Simulation summary

When NbVO4 (I4_1md) (under uniaxial strain of -4.5% in the [001] direction) is calculated with PBEsol, the strain averaged over the two transverse directions is 1.313 %. When MnVC2 (P-6m2) (-2% uniaxial strain along [0001]) is calculated with PBEsol, the strain averaged over the two transverse directions is 0.566 %. When Mg3Zn2O5 (R-3m) (-2% uniaxial strain along [1-100]) is calculated with PBEsol, the strain averaged over the two transverse directions is 0.509 %. When wurtzite zinc monoxide (P6_3mc) (under uniaxial strain of -0.8% in the [1-100] direction) is calculated with PBE, the strain averaged over the two transverse directions is 0.279 %.